HfC (hafnium monocarbide) (space group Fm-3m, No. 225), F interstitial migration, F substitutional on a C site by kick-out in the ground state, highest saddle of 3D migration, F coordinated by 1 C
functional: DFT-r2SCAN
shortest F-C interatomic distance: 1.52 angstrom
d(F–nearest ideal C site): 1.09 angstrom
jump length λ of the fluorine atom: 1.33 angstrom